At the HSE06 on r2SCAN geometries level, a Ga atom (bonded to 4 O; 2.42 Å from the defect) at interstitial H (charge +1; as a hydroxyl; nearest metals Ga at 2.4 Å, Ga at 2.5 Å, Ga at 2.5 Å, Ga at 2.6 Å and Zn at 2.8 Å) in low-density a-InGaZnO4 (ρ = 5.24 g/cm³) (remark: such values missed their lab check; a learned potential made the glass) shows a quadrupole coupling C_Q of ⁷¹Ga of -10.4 MHz.